Simulation summary

crystal; symmetry; case; functional; result
Al3 As6 In4 P1; R3m; neutral As vacancy defect (site 4 of 6), supercell of 42 atoms; r²SCAN; "avg. 1NN radial relaxation around the defect (+ outward, − inward) -0.362 Å; largest displacement of a host atom 0.522 Å"
ScZrAl; I4mm; (110) surface, 11.1 Å film; LDA; E_vac − EF 3.82 eV
Ca1 Co2 P1 Si1; I4mm; neutral Si vacancy defect, supercell of 25 atoms; PBEsol+DMFT; "largest screened d-shell local moment in the paramagnetic phase 0.164 μ_B; instantaneous d-shell moment (maximum over sites) 1.368 μ_B"
Al4 Pt1 Ru1; R-3m; Hg on the Al site (4-fold site), substitution level 1/16; mBEEF; average DOS within approximately ±0.4 eV of the Fermi level 0.403 states/eV per atom
Co2 Ge1 Zn1; P4/mmm; Cu on the Co site, substitution level 1/16; PBEsol+DMFT; "largest screened d-shell local moment in the paramagnetic phase 0.241 μ_B; instantaneous d-shell moment (maximum over sites) 1.357 μ_B"
(11-20) Mg4 Pt1 Si2 surface; R-3m; thickness t = 8.8 Å; HSE; calculated band gap 0.00 eV
In4S3Se3; C2; (100) surface, 19.6 Å film; HSE; calculated band gap 1.07 eV
(110) Al4 Ir2 Ni1 Ru1 surface; P4mm; thickness t = 10.5 Å; optB86b-vdW; average DOS within approximately ±0.2 eV of the Fermi level 0.423 states/eV per atom